First-principles data

niobium(II) oxide (space group Pm-3m), P = 2.5 GPa | WC | density of states within about 0.2 eV of the Fermi level 0.385 states/eV per atom
lithium silicide (Li2Si) (space group R-3m) | r²SCAN | volume 17 Å³/atom
Mg2Al2S3Te2 (space group P-3m1) | rev-vdW-DF2 | bulk modulus 36 GPa
NbAsP (space group P-1) | HSE06 | volume 17 Å³/atom
Ba2ZrGeO6 (space group Fm-3m) | HSE06+BSE | refractive index at 589 nm with excitons 2.200
potassium vanadium selenide (K3VSe4) (space group I-43m), constrained to the Tl3VSe4 lattice | rVV10 | computed smallest direct gap 0.937 eV
SrCuAsF (space group P4/nmm) | HSEsol | density of states within about 0.2 eV of the Fermi level 0.285 states/eV per atom
Ga2AlPBi2 (space group Imm2) | PET-OMAD-S (machine-learned potential) | shear modulus (Hill average) 22.71 GPa | Young's modulus (Hill average) 59.20 GPa | Poisson's ratio (Hill average) 0.303 | longitudinal speed of sound in a polycrystal 3.596 km/s | transverse speed of sound in a polycrystal 1.910 km/s | elastic Debye temperature 210.9 K
niobium vanadium carbide (NbV3C4) (space group Pmmm) | MACE-MPA-0 (machine-learned potential) | energy of formation -0.4 eV/atom
Sr2Zn intermetallic (space group I4/mcm) | OFR2 (remark: doubtful: it includes the strain energy of another functional's geometry) | energy of formation -0.1 eV/atom
copper indium tin antimonide (Cu2In2SnSb) (space group P-4m2) | MACE-MPA-0 (machine-learned potential) | energy of formation 0.0 eV/atom
HfNbCS (space group P-6m2) | r²SCAN | volume 14 Å³/atom
In5Cl2Br3 (space group C2/m) | PET-MAD-S 1.6 (machine-learned potential) | energy of formation -0.8 eV/atom
silver sulfide (Ag4S3) (space group I41/amd) | r²SCAN (remark: doubtful: two programs disagree under PBEsol) | energy of formation 0.0 eV/atom
NaH2N (space group Pmmn) | HSEsol | computed smallest direct gap 3.381 eV
scandium gallium nitride (ScGa4N5) (space group I4/m) | PET-MAD-S 1.6 (machine-learned potential) | shear modulus (Hill average) 144.0 GPa | Young's modulus (Hill average) 359.9 GPa | elastic constant C11 418.7 GPa | elastic constant C12 157.4 GPa | elastic constant C13 168.2 GPa | elastic constant C33 336.8 GPa
Al2B3As3Sb2 (space group Imm2), P = 16 GPa | GGA-PBEsol | volume 16 Å³/atom
kesterite AZTS | LC-ωPBE | lowest optical phonon at the zone centre (negative if imaginary) 40.11 cm⁻¹
Ba2CaB2O6 (space group C2/m) | LDA (remark: doubtful: it includes the strain energy of another functional's geometry) | energy of formation -3.2 eV/atom
LuAg2Al intermetallic (space group Fm-3m) | WC | volume 18 Å³/atom
barium tin lead oxide (Ba2SnPbO6) (space group C2/m), +1% uniaxial deformation along [100] | GGA-PBEsol | computed smallest direct gap 0.565 eV
ZrMoS3Te (space group P3m1) | rVV10 | density of states within about 0.2 eV of the Fermi level 0.525 states/eV per atom | shear modulus (Hill average) 18.04 GPa | Young's modulus (Hill average) 46.99 GPa | elastic constant C11 98.08 GPa | elastic constant C12 31.78 GPa | elastic constant C13 17.54 GPa
V2CN (space group P-6m2) | PBEsol+DMFT | largest lasting moment of a d shell in the paramagnet 0.151 μB | largest instantaneous moment of a d shell 1.738 μB | mass enhancement of the quasiparticles 1.240
hafnium carbide (Hf2C) (space group P-3m1), constrained to the Ta2C lattice | r²SCAN | computed band gap 0.0 eV
CoRu2Cu intermetallic (space group P4/mmm) | r²SCAN | density of states within about 0.4 eV of the Fermi level 1.163 states/eV per atom | spin polarisation near the Fermi level 5.91 % | largest spin moment on one atom 1.448 μB
wolframite indium orthoniobate | CAM-B3LYP | computed smallest direct gap 8.173 eV
lead mercury sulfide (PbHgS2) (space group Pmc21) | LDA | computed band gap 1.0 eV
potassium silver zinc sulfide (KAgZnS2) (space group P2/c) | mTASK | hole mass (harmonic mean over directions) 0.635 m_e
barium titanium manganese selenide (Ba2TiMnSe6) (space group P-3m1), (0001) biaxial strain, ε = +2.25% | r²SCAN (remark: not the ground state) | lattice constant a 7.209 Å | lattice constant c 5.993 Å | density 5.241 g/cm³ | mean distance to the nearest neighbour 2.710 Å | shortest distance from Ti to its first shell of neighbours 2.558 Å | longest distance from Ti to its first shell of neighbours 2.558 Å
HfPtO4 (space group I41md), on the lattice of GePtO4 | r²SCAN | computed smallest direct gap 2.074 eV
Cs2HfCl2I4 (space group C2/m) | GGA-PBEsol (remark: doubtful) | hole mass (harmonic mean over directions) 1.298 m_e
BSi2P (space group I-42d) | GGA-PBEsol | computed smallest direct gap 0.226 eV